DFT results

orthorhombic NaEuAsS4 [Ama2] by r2SCAN -> rigidity modulus 17.4 GPa, tensile modulus 44.2 GPa, Poisson coefficient 0.27, mass per unit volume 3.72 g/cm^3, B 32.2 GPa, universal anisotropy factor AU 0.12
Rh4GaSb [Cmcm] by r2SCAN -> 5s orbital population per Sb atom (occupied states) 1.5, barycentre of the filled part of the Sb 5s band referenced to the Fermi energy -10.82 eV, 5p orbital population per Sb atom (occupied states) 3.1, barycentre of the filled part of the Sb 5p band referenced to the Fermi energy -5.03 eV
TaNb2Zn [P4/mmm] by r2SCAN (remark: metallic, and in good metals electrons carry most of the heat) -> K/G 3.32, longitudinal elastic wave velocity (vl) 4.74 km/s, sound velocity vT (shear mode) 2.20 km/s, Debye velocity 2.47 km/s, T_Debye 286 K, κ_min 0.77 W/m·K
trigonal Zr2Rh3Zn [P-3m1] by r2SCAN -> ⟨V_Bader⟩(Zr) 12.6 Å3, ⟨V_Bader⟩(Rh) 19.8 Å3, ⟨V_Bader⟩(Zn) 12.9 Å3
Ag2Mg2AsO6 [C2/m] by r2SCAN -> rigidity modulus 38.8 GPa, tensile modulus 101 GPa, Poisson coefficient 0.31, mass per unit volume 5.41 g/cm^3, B 68.1 GPa, universal anisotropy factor AU 11
triclinic CuFeI2Cl2 [P1] by r2SCAN+U+rVV10 -> electron effective mass at 10° from the a axis 7.5 m_0, electron effective mass me* at 17° to [111] 37 m_0
monoclinic Y4TeSe2S [P2/m] by r2SCAN (remark: metallic, and in good metals electrons carry most of the heat) -> K/G 2.15, longitudinal elastic wave velocity (vl) 4.74 km/s, sound velocity vT (shear mode) 2.54 km/s, Debye velocity 2.83 km/s, T_Debye 290 K, κ_min 0.64 W/m·K
orthorhombic Mg14CoAlO16 [Pmmm] by r2SCAN+U -> formation enthalpy -2.9 eV/atom
monoclinic Ca2IrZn2 [C2/m] by r2SCAN -> first-neighbor distance r(Ir–Zn) 2.48 Å, first-neighbor distance r(Ca–Ir) 3.00 Å
tetragonal GdAgTe2 [P-42_1m] by r2SCAN+rVV10 -> in-plane electron effective mass m*ab 0.63 m_0, electron effective mass along c 0.68 m_0
cubic Rb2LiYbF6 [Fm-3m] by r2SCAN -> EFG tensor eigenvalue Vzz for Rb -0.093 ×10²¹ V/m², Rb quadrupolar asymmetry parameter ηQ 0.00, size of the Rb NMR quadrupolar coupling CQ 0.300 MHz, frequency of the uppermost Rb NQR line 0.150 MHz, EFG tensor eigenvalue Vzz for Li 0.00 ×10²¹ V/m², EFG tensor eigenvalue Vzz for F 2.17 ×10²¹ V/m²
rhombohedral NaAgF6 [R-3] by r2SCAN shifted to the HSE06 gap -> direct absorption edge (α = 1 μm⁻¹) 3.73 eV, calculated absorption threshold measured from the band-gap energy 0.05 eV, direct absorption edge (α = 10 μm⁻¹) 3.93 eV, α_direct at λ = 589 nm 0.00 per μm, ideal solar conversion efficiency of a 0.5 micron thick PV cell without phonon-assisted absorption 0.5 %
Na2Y2NpSe6 [C2/m] by r2SCAN+rVV10 -> electron effective mass along the b axis 2.1 m_0, effective electron mass in the a direction 6.5 m_0
tetragonal LiNiAlF6 [P4_2nm] by r2SCAN+U -> size of the Ni NMR quadrupolar coupling CQ 3.07 MHz, frequency of the uppermost Ni NQR line 1.59 MHz, EFG tensor eigenvalue Vzz for Al -0.42 ×10²¹ V/m², Al quadrupolar asymmetry parameter ηQ 0.57, size of the Al NMR quadrupolar coupling CQ 1.49 MHz, frequency of the uppermost Al NQR line 0.423 MHz
monoclinic Ba2Pd6CuSi [C2/m] by r2SCAN -> C11 123 GPa, C12 66.1 GPa, C13 62.1 GPa, C22 125 GPa, C23 63.0 GPa, C33 114 GPa
triclinic C7H8N2O4 [P-1] by r2SCAN+rVV10 shifted to the HSE06 gap -> refractive index at 589 nm in a direction 14° from the b axis 1.59, n (λ = 589 nm, E at 23° to a) 1.67, principal refractive index at 589 nm (axis inclined 34° to c) 1.88
tetragonal Ta6CrPt [I4/mmm] by r2SCAN -> 400–700 nm absorption cross section per volume of a sphere in water in the small-particle limit 14 μm²/μm³, 700–1350 nm absorption cross section per volume of a sphere in water in the small-particle limit 3.6 μm²/μm³
LaPtAl2Si [I4mm] by r2SCAN -> ⟨V_Bader⟩(La) 21.4 Å3, ⟨V_Bader⟩(Pt) 34.1 Å3, ⟨V_Bader⟩(Al) 8.6 Å3, ⟨V_Bader⟩(Si) 24.9 Å3
orthorhombic CrCoP2 [Pmc2_1] by r2SCAN -> Cr 3d PDOS at EF (states/eV/Cr atom) 0.65, Co 3d PDOS at EF (states/eV/Co atom) 0.52, P 3p PDOS at EF (states/eV/P atom) 0.094
orthorhombic Re3Ge7 [Cmcm] by r2SCAN -> reflectivity (450 nm) 50 %, reflectivity (550 nm) 47 %, reflectivity (633 nm) 48 %, reflectivity (650 nm) 48 %
Rh4ZnAl3 [Pmmm] by r2SCAN -> ⟨V_Bader⟩(Rh) 20.0 Å3, ⟨V_Bader⟩(Zn) 10.4 Å3, ⟨V_Bader⟩(Al) 5.0 Å3
CaLaBiTe [R3m] by r2SCAN+rVV10 -> K/G 1.65, longitudinal elastic wave velocity (vl) 3.59 km/s, sound velocity vT (shear mode) 2.08 km/s, Debye velocity 2.31 km/s, T_Debye 211 K, κ_min 0.41 W/m·K
cubic NaTl2IrCl6 [Fm-3m] by r2SCAN+rVV10 -> energy separation ΔE to the next valence band 0.00 eV
trigonal CsKCeF6 [P-31c] by r2SCAN shifted to the HSE06 gap -> ordinary index no at 589 nm (E ⊥ c) 1.44, index of refraction for c-polarized light (589 nm) 1.41